Calculated properties

K2MnNb6Cl18 (R-3) / r2SCAN+U / mean onsite force constant of the potassium atoms: 11 N/m / mean onsite force constant of the manganese atoms: 59 N/m / mean onsite force constant of the niobium atoms: 296 N/m / mean onsite force constant of the chlorine atoms: 95 N/m
Bi2Te2Se (P21/m), n-type conduction / HSE06 with spin–orbit coupling / maximum power factor divided by relaxation time at 300 K with a Seebeck coefficient magnitude of at least 100 μV/K: 21 ×10¹⁰ W/(m K² s)